DFT results

Compound; Symmetry; Method; Net magnetic moment [μB per atom]
Hf2CrAl3; R-3m, #166; r²SCAN; 0.00
Rb3HgNp3S8; C2/m, #12; r2SCAN+rVV10; 0.00